Simulation summary

formula	space group	theory	result
Al1 Co3 U2	P63/mmc	r²SCAN	electric field gradient (EFG) V_zz at cobalt nuclei -1.77 ×10²¹ V/m²; Co-site field-gradient asymmetry parameter 0.43; magnitude of the Co quadrupole coupling constant 18.0 MHz; position of the highest-frequency peak in the cobalt NQR spectrum 3.79 MHz; electric field gradient (EFG) V_zz at aluminum nuclei -0.99 ×10²¹ V/m²; Al-site field-gradient asymmetry parameter 0.05
Br5 Cl1 Tl2 V1	I4mm	r²SCAN+U+rVV10	electric field gradient (EFG) V_zz at chlorine nuclei 7.76 ×10²¹ V/m²; Cl-site field-gradient asymmetry parameter 0.00; magnitude of the Cl quadrupole coupling constant 15.3 MHz; position of the highest-frequency peak in the chlorine NQR spectrum 7.66 MHz